Calculated properties

Q: What does r²SCAN+D4 give for the (001) surface plane of α-cristobalite silica (8.8 Å thick film)?
A: The conduction band minimum below the vacuum level is 4.15 eV.
Experiment gives SiO2 (amorphous) an electron affinity of 0.9 eV (298 K).

Q: What does PET-OMat-S+D3(BJ) (machine-learned potential) give for a neutral Si-on-Ru antisite in FeSi-type RuSi (P213) (32-atom cell, Si-rich)?
A: The formation energy is 0.10 eV.

Q: What does GGA-PBEsol give for a Sb_Ge center in Ni2ThGe2 (I4/mmm, no. 139) ((001) biaxial strain ε_∥ = +0.75% (ordered-cell indexing), 5.56% Sb)?
A: The density of states within about 0.4 eV of the Fermi energy is 0.625 states/eV per atom.

Task: estimate the GGA-PBE result for the (110) surface plane of YScN2 (P4/mmm, no. 123) (7.0 Å thick film).
Answer: conduction band minimum below the vacuum level 2.98 eV

Q: What does GGA-PBEsol give for ordered Si0.5Ge0.25Sn0.25 (R3m, no. 160)?
A: The atomic volume is 24.1 Å3/atom.

Task: estimate the MACE-MPA-0 (machine-learned potential) result for Cd2HfZrO6 (R3).
Answer: transverse acoustic velocity v_T in polycrystalline form 2.222 km s⁻¹ and θ_D from elastic constants 311.6 K

Task: estimate the GGA-PBEsol result for a neutral Nb vacancy in Cu3NbSe2S2 (Cmm2) (32-atom cell, from the pure elements).
Answer: formation energy 5.45 eV

Task: estimate the GGA-PBE result for the (010) surface plane of OsSbSe (P21/c, no. 14) (9.5 Å thick film) (remark: doubtful: it includes the strain energy of another functional's geometry).
Answer: E_surf 1.16 J/m²

Q: What does GGA-PBEsol give for a Cl_S center (6-fold site) in a sheet of GeBi2S2Te2 (substituted fraction x = 1/8)?
A: The substitution energy E_sub is 0.05 eV.

Q: What does GGA-PBEsol give for Ru6ThLaB4 (P6/mmm, no. 191)?
A: The transverse acoustic velocity v_T in polycrystalline form is 3.137 km s⁻¹ and the θ_D from elastic constants is 441.2 K.

Q: What does GGA-PBE give for the (11-20) surface of IrCo (R-3m) (5.3 Å film) (remark: not the ground state)?
A: The E_surf is 2.60 J/m².

Task: estimate the AM05 result for a neutral Si vacancy (site 1 of 7) in Sn2GeSi7 (Cm) (30-atom cell) (remark: doubtful: a label or description may not fit the structure that was computed).
Answer: density of states within about 0.4 eV of the Fermi energy 0.199 states/eV per atom

Q: What does GGA-PBE give for the (11-20) surface plane of magnesium phosphide (P-3m1, no. 164) (10.3 Å thick film)?
A: The VBM depth below vacuum is 4.37 eV.

Q: What does PET-OMat-S (machine-learned potential) give for the (100) surface plane of Si3C (Pmn21, no. 31) (6.7 Å thick film)?
A: The E_surf is 1.30 J/m².

Task: estimate the PET-OMat-S (machine-learned potential) result for a La_Sr center in α-strontium disilicide (substituted fraction x = 1/16).
Answer: substitution energy E_sub -0.30 eV

Task: estimate the GGA-PBE result for AlInSc2N4 (Pmmm, no. 47) (remark: doubtful).
Answer: ε_∞ (isotropic average) 9.981

Q: What does GGA-PBEsol give for the (10-10) surface of CrMnTe2 (P-3m1) (10.6 Å film)?
A: The electron work function is 4.59 eV.

Task: estimate the GGA-PBEsol result for NiCo2Si6 (P-3m1, no. 164).
Answer: a 3.759 Å, unit-cell edge length c 9.266 Å, crystallographic density D_x 5.054 g/cm³, nearest-neighbor distance averaged over all atoms 2.285 Å and minimum interatomic distance 2.266 Å

Q: What does r²SCAN+rVV10 give for a sheet of graphite (carbon) (P63/mmc, no. 194) (1L)?
A: The nearest-neighbor distance averaged over all atoms is 1.418 Å, the thickness t measured between outermost atomic centres is 0.000 Å and the a is 2.455 Å.

Q: What does MS2 give for the (100) surface of MgSb2O6 (P42/mnm) (4.7 Å film) (remark: doubtful: it includes the strain energy of another functional's geometry)?
A: The E_surf is 1.42 J/m².

Q: What does EAM (force field) give for the (10-10) surface of CoNi (R-3m) (5.6 Å film)?
A: The E_surf is 2.13 J/m².

Q: What does SevenNet-l3i5 (machine-learned potential) give for a neutral Al_In center (next to 1 As and 3 P) in Al2In2P3As (Pm, no. 6) (32-atom supercell, referenced to the pure elements)?
A: The formation energy is -0.83 eV.

Task: estimate the GGA-PBE result for a neutral V_In center in CuAu-ordered In0.5Ga0.5Sb (32 atoms/cell).
Answer: total spin moment per cell 1.01 μ_B and largest local magnetic moment (spin contribution) 0.059 μ_B

Q: What does GGA-PBE give for NiIr2Si6 (Immm)?
A: The density of states within about 0.4 eV of the Fermi energy is 0.250 states/eV per atom, the Hill-averaged shear modulus G_H is 45.56 GPa, the modulus of elasticity (Hill average) is 125.6 GPa and the highest Gamma-point phonon wavenumber of the calculated cell is 381.8 1/cm.